Computed values

BaIr2PdGa4 in R-3m, neutral point defect V(Ga) (13-fold site), 32-atom cell, chemical potentials of the pure elements | r2SCAN+SOC (remark: doubtful: it includes the strain energy of another functional's geometry) | formation enthalpy: 1.95 eV
Y6Si2SbTe3 in P-1, neutral point defect Sb(Te) (site 1 of 2), 36-atom cell, chemical potentials of the pure elements | r2SCAN+SOC (remark: doubtful: it includes the strain energy of another functional's geometry) | formation enthalpy: 0.65 eV